DFT results

DD-PBE0 gives Li<sub>2</sub>CdSiS<sub>2</sub>Se<sub>2</sub> (space group C2, no. 5) a calculated band gap of 3.57 eV.
WC gives NiRhTe (space group F-43m, no. 216) an enthalpy of formation of -0.01 eV per atom.
GGA-PBEsol gives TiCr<sub>5</sub>Ga<sub>2</sub> (space group P-4m2, no. 115) (uniaxial ε_[100] = +3%, ε<sub>⊥</sub> = 0) a calculated band gap of 0.00 eV.
rSCAN gives Ga<sub>2</sub>SSe<sub>2</sub> (space group C2/m, no. 12) (remark: doubtful: it includes the strain energy of another functional's geometry) an enthalpy of formation of -0.58 eV per atom.
HSE06+D3(BJ) predicts that ordered NbSe<sub>0.75</sub>S<sub>1.25</sub> (space group Cm, no. 8) (ordered, space group Cm, 50% unlike pairs) (remark: doubtful: it includes the strain energy of another functional's geometry) has an energy measured from that of the Cm ordering with an unlike-pair fraction of 58% of 2.625 meV/atom.
HSE06 hybrid DFT gives Ta2TiSiC4 (space group P3m1) a V/N of 12.8 Å^3/atom.
GGA-PBEsol predicts that Ta<sub>7</sub>Pt<sub>6</sub> (space group R-3m, no. 166) has a C<sub>33</sub> of 479.2 GPa, a C<sub>44</sub> of 94.35 GPa, a Hill-averaged Poisson ratio of 0.288, an aggregate compressional wave velocity V<sub>P</sub> of 4.869 km/s, an aggregate shear-wave velocity V<sub>S</sub> of 2.656 km/s and a θ<sub>D</sub>^el of 346.5 K.
GGA-PBEsol gives thallium monotelluride (space group I4/mcm, no. 140) (remark: without LO-TO splitting) a highest phonon wavenumber at q = 0 (without LO–TO splitting) of 144 cm-1.
r2SCAN meta-GGA gives ordered Si<sub>0.5</sub>Sn<sub>0.5</sub> (space group P6<sub>3</sub>/mmc, no. 194) a V/N of 22.5 Å^3/atom.
HSE06 hybrid DFT gives PdNi<sub>8</sub>CuSn<sub>2</sub> (space group P3m1, no. 156) a V/N of 12.4 Å^3/atom.
PBEsol+DMFT predicts that V<sub>2</sub>MoO<sub>6</sub> (space group P-31m, no. 162) has a largest long-lived d-shell local moment in the paramagnetic state of 1.407 Bohr magnetons, a maximum short-time (τ = 0) d-shell moment of 1.975 Bohr magnetons and a quasiparticle mass enhancement factor m*/m<sub>b</sub> of 3.305.
PET-MAD-S 1.6 (machine-learned potential) gives Hf<sub>2</sub>NbB<sub>4</sub> (space group Immm, no. 71) a bulk elastic modulus of 192 GPa.
DFT-LDA predicts that Ta<sub>3</sub>Mo<sub>2</sub>Rh (space group P4/mmm, no. 123) has a near-Fermi-level density of states (DOS, window half-width ≈ 0.2 eV) of 0.658 states/eV per atom.
GGA-PBEsol gives Ag<sub>2</sub>AuGaF<sub>6</sub> (space group C2/m, no. 12) (remark: doubtful) a mean nearest-neighbour (NN) spacing of 2.008 angstrom.
PET-OMat-S (machine-learned potential) predicts that In3GaP3As (space group Amm2) has an enthalpy of formation of -0.24 eV per atom.
r²SCAN-L gives Mg<sub>2</sub>TaSe<sub>3</sub> (space group P-3m1, no. 164) a V/N of 19.3 Å^3/atom.
r2SCAN meta-GGA predicts that NiCu<sub>10</sub>Al<sub>3</sub> (space group P3m1, no. 156) has a cell length a of 2.624 angstrom, a unit-cell edge length c of 28.46 angstrom, a calculated density of 7.585 g/cm3, a mean nearest-neighbour (NN) spacing of 2.527 angstrom, a shortest Cu nearest-neighbour distance of 2.488 angstrom and a longest Cu bond length in the first coordination shell of 2.624 angstrom.
GGA-PBEsol predicts that MnCo<sub>2</sub>InN (space group P4/mmm, no. 123) (remark: doubtful) has a magnetic moment of 0.41 Bohr magnetons per atom.
GGA-PBEsol gives CoAuAgIn (space group I-4m2, no. 119) an enthalpy of formation of 0.12 eV per atom.
r2SCAN meta-GGA gives C<sub>4</sub>H<sub>6</sub>N<sub>10</sub> (space group P2<sub>1</sub>/c, no. 14) a calculated band gap of 1.63 eV.
HSE12s predicts that LiTiPtGa (space group F-43m, no. 216) has a calculated direct band gap of 2.165 eV, a hole eff. mass (directional harmonic avg.) of 0.820 m₀ and a median optical transition energy of 3.390 eV.
GGA-PBEsol gives YTaN<sub>2</sub>O (space group C2/m, no. 12) an enthalpy of formation of -1.99 eV per atom.
rev-vdW-DF2 gives Sn2HfF8 (space group C2/m) (+0.75% biaxial strain in the (001) plane) a longest Hf bond length in the first coordination shell of 2.015 angstrom and an out-of-plane strain normal to (001) of -1.139 %.
r2SCAN meta-GGA gives calcium fluorosilicate (space group R-3, no. 148) (-2% [0001] uniaxial strain) (remark: doubtful: the pseudopotential, basis or grid may have caused an error) a V/N of 13.3 Å^3/atom.
r²SCAN+D3(BJ) gives Pd2AgCu3 (space group P4/mmm) a V/N of 13.3 Å^3/atom.
SCAN predicts that TiNi<sub>4</sub>Au (space group F-43m, no. 216) (P = 7.5 GPa) has a near-Fermi-level density of states (DOS, window half-width ≈ 0.2 eV) of 0.590 states/eV per atom.
OFR2 gives ordered AgAsSe<sub>0.5</sub>S<sub>2.5</sub> (space group Cm, no. 8) (P = 3 GPa) a near-Fermi-level density of states (DOS, window half-width ≈ 0.2 eV) of 0.418 states/eV per atom.
PET-OMat-S (machine-learned potential) predicts that Pd2Co3Pt2Ni (space group I-4m2) has a V/N of 13.3 Å^3/atom.
HSE06+D3(BJ) predicts that C10H10Br2N2 (space group P-1) (at 4 GPa) has a calculated band gap of 1.94 eV.
OFR2 predicts that Nb3WSeTe7 (space group R3m) has a calculated band gap of 0.00 eV.
r2SCAN meta-GGA gives Hg<sub>3</sub>SbI<sub>3</sub> (space group Pm, no. 6) a hole eff. mass (directional harmonic avg.) of 0.100 m₀.
r²SCANh gives 2H-YCuO<sub>2</sub> (biaxial ε<sub>∥</sub> = -3%, (0001) plane) a calculated direct band gap of 3.852 eV and a median optical transition energy of 8.185 eV.